According to DFT-PBE, a (110) slab of ordered RuGe<sub>0.5</sub>Si<sub>0.5</sub> (space group P4/mmm) (8.3 Å film) (remark: doubtful: it includes the strain energy of another functional's geometry) has a surface energy of 1.39 J/m².
According to DFT-PBEsol, a (010) slab of Sc<sub>2</sub>TiSiO<sub>7</sub> (space group Cm) (4.4 Å film) (remark: doubtful: it includes the strain energy of another functional's geometry) has a surface energy of 1.47 J/m².
According to DFT (r2SCAN), the (10-10) surface of PdNi2 (space group P-3m1) (4.6 Å film) (remark: doubtful: it includes the strain energy of another functional's geometry) has a surface energy of 1.96 J/m².
At the DFT-PBE level, the (100) surface of PdNiGe2 (space group Pmn21) (5.2 Å film) (remark: doubtful: it includes the strain energy of another functional's geometry) shows a surface energy of 1.16 J/m².
At the MACE-MPA-0 (machine-learned potential) level, a (100) slab of W<sub>3</sub>GeSi<sub>5</sub> (space group Fmm2) (4.6 Å film) shows a surface energy of 1.73 J/m².
At the DFT-PBEsol level, a (100) slab of In<sub>3</sub>NAs<sub>2</sub> (space group Imm2) (6.0 Å film) shows a surface energy of 0.65 J/m².
According to DFT (LDA), the (0001) surface of InGaO3 (space group R-3) (9.3 Å film) has a surface energy of 1.38 J/m².
At the DFT (LDA) level, the (010) surface of SnSi2CGe2 (space group Imm2) (3.8 Å film) shows a surface energy of 0.95 J/m².
According to DFT-PBEsol, the (001) surface of WMo2Si6 (space group C222) (13.2 Å film) has a surface energy of 2.21 J/m².
According to DFT-PBEsol, a (11-20) slab of InGaAlN<sub>3</sub> (space group P3m1) (6.5 Å film) has a surface energy of 1.62 J/m².
According to DFT-PBE, a (110) slab of MnCo<sub>2</sub>Pd (space group P4mm) (7.8 Å film) has a surface energy of 1.85 J/m².
At the revPBE level, the (110) surface of MgO (space group F-43m) (21.2 Å film) (remark: doubtful: it includes the strain energy of another functional's geometry) shows a surface energy of 1.24 J/m². Experimentally, MgO (Fm-3m) has a surface energy of 1.2 J/m² (single crystal, solid-vapour).
At the PET-OMAD-S+D3(BJ) (machine-learned potential) level, a (110) slab of aluminum nitride (space group F-43m) (6.2 Å film) shows a surface energy of 2.82 J/m².
At the DFT-PBEsol level, a (10-10) slab of ordered Ta<sub>0.5</sub>Nb<sub>0.5</sub>N (space group P-3m1) (5.0 Å film) shows a surface energy of 2.33 J/m².
At the DFT (LDA) level, a (001) slab of iron trigallide (space group P4<sub>2</sub>/mnm) (16.2 Å film) (remark: doubtful: it includes the strain energy of another functional's geometry) shows a surface energy of 1.99 J/m².
At the MACE-MPA-0 (machine-learned potential) level, a (010) slab of monoclinic hafnia (space group P2<sub>1</sub>/c) (5.2 Å film) shows a surface energy of 2.36 J/m².